Simulation summary

KGaSnSeS3 (P1) was studied in HLE17, where its electron effective mass equals 0.81 m_0.
Within MS0, KN3 (P4/mmm) is found to have an electron effective mass of 0.73 m_0.
ordered Cs0.4Li0.6At (C2/m) was studied in GGA-PBEsol, where its electron effective mass equals 0.23 m_0.
Within DFT-LDA, magnesite (MgCO3) (R-3c) is found to have an electron effective mass of 1.18 m_0.
Mg2Cd5Te7 (Imm2) was studied in vdW-DF2, where its electron effective mass equals 0.07 m_0.
Within r²SCAN, KYIn2Br6 (R3) is found to have an electron effective mass of 1.59 m_0.
ScZn3GaO6 (R3m) was studied in DFT-LDA, where its electron effective mass equals 0.29 m_0.
Within r²SCAN, KIrS2 (R3m) is found to have an electron effective mass of 0.44 m_0.
Within r2SCAN+D3(BJ), Pt3S5O (R3) (remark: doubtful) is found to have an electron effective mass of 0.40 m_0.
AuAlS2 (I-42d) was studied in GGA-PBEsol, where its electron effective mass equals 0.14 m_0.
Ca3SeC3 (Cmmm) was studied in HSE, where its electron effective mass equals 0.43 m_0.
B5P2As2Sb (R3m) was studied in GGA-PBEsol (remark: doubtful: the gap is so narrow that the bands may be inverted), where its electron effective mass equals 0.31 m_0.
Within GGA-PBEsol, AlInSi2O7 (C2) is found to have an electron effective mass of 0.42 m_0.
Within r2SCAN+D3(BJ), RaAs2O6 (P-31m) is found to have an electron effective mass of 0.41 m_0.
Within GGA-PBEsol, CdZn2SSe2 (Cm) is found to have an electron effective mass of 0.10 m_0.
Within DFT-LDA, CuS2Cl (C2221) is found to have an electron effective mass of 0.78 m_0.
Cd2PbS2Te (P3m1) was studied in MS1, where its electron effective mass equals 0.28 m_0.
Ga3Al3P4As2 (P3m1) was studied in r²SCAN, where its electron effective mass equals 0.36 m_0.
Within r²SCAN, Rb2AsPS4 (P1) (remark: doubtful) is found to have an electron effective mass of 1.64 m_0.
Within HSE, Na2LaBiTe3S (Pm) (remark: doubtful) is found to have an electron effective mass of 0.26 m_0.
NaRhTe2 (R-3m) was studied in GGA-PBEsol (remark: doubtful: the gap is so narrow that the bands may be inverted), where its electron effective mass equals 0.18 m_0.
Within N12, TiSiC2 (P3m1) (remark: doubtful) is found to have an electron effective mass of 0.23 m_0.
Within HSE, Zn4SnSiO8 (F-43m) is found to have an electron effective mass of 0.28 m_0.
CsClF6 (R-3m) was studied in DFT-LDA (remark: doubtful), where its electron effective mass equals 1.89 m_0.
Within TASK, Na2B2ZrO6 (R-3m) is found to have an electron effective mass of 1.24 m_0.
Within DFT-LDA, ordered AlP0.4As0.4Sb0.2 (I-4m2) is found to have an electron effective mass of 0.36 m_0.
Li6NI3 (P-3m1) was studied in GGA-PBEsol, where its electron effective mass equals 0.37 m_0.
In2Ga2AlSb5 (I-4m2) was studied in r2SCAN+rVV10, where its electron effective mass equals 0.04 m_0.
Pb5CdSe6 (C2/m) was studied in HSE (remark: doubtful), where its electron effective mass equals 0.19 m_0.
Within r2SCAN+rVV10, H4SnNBr3 (R3) is found to have an electron effective mass of 0.47 m_0.
Co2SbAsSe2 (P21) was studied in r²SCAN, where its electron effective mass equals 1.71 m_0.
ordered Al0.8Ga0.2P0.8As0.2 (Imm2) was studied in GGA-PBEsol (remark: doubtful), where its electron effective mass equals 0.33 m_0.